First-principles data

Calculations on the reaction O-Hf(NEtMe)3* + HCOOH → O-Hf(NEtMe)2(O2CH)* + HNEtMe (co-reactant's ligand exchange; following O-H* + Hf(NEtMe)4 → O-Hf(NEtMe)3* + HNEtMe; the grafted Hf is bonded to one O and one OH of the surface) on alpha-cristobalite SiO2 (101) surface, single silanol coverage 4.9 /nm² (periodic surface cell, 1.63 nm²) with ωB97M-V//r2SCAN+rVV10 (remark: r2SCAN+rVV10 missed its lab check on barriers; a higher saddle may lie on the way; a lower path may exist; other bonds change too; the saddle may be that of another motion) yield a reverse barrier (from the adsorbed products) of 1.63 eV. With HISS, we obtain for an O vacancy near the interface of amorphous Al2O3 on bixbyite In2O3(001) (2.5 Å into the bixbyite In2O3 from interface 2, total charge +1, reaction: H in the O vacancy → the vacancy + H on a nearby anion) (remark: one path at one site in one model; the products have a lower arrangement; not checked against measurements) a reverse barrier of 0.81 eV and a reaction energy (final less initial state) of 1.27 eV. Calculations on an O vacancy near the interface of monoclinic HfO2 with its (001) face on amorphous SiO2 (1.5 Å into the monoclinic HfO2 from interface 1, total charge 0, reaction: the O vacancy + H2 → 2 H on its cations) with HSE06 (remark: one path at one site in one model; the H2 is bound to the site; not checked against measurements) yield a reverse barrier of 1.37 eV. Calculations on an O vacancy near the interface of amorphous HfO2 on amorphous InGaZn4O7 (6.7 Å into the amorphous InGaZn4O7 from interface 1, total charge +1, reaction: H in the O vacancy → the vacancy + H on a nearby anion) with r2SCAN (remark: one path at one site in one model; the products have a lower arrangement; not checked against measurements) yield a reverse barrier of 0.48 eV and a reaction energy (final less initial state) of 0.51 eV.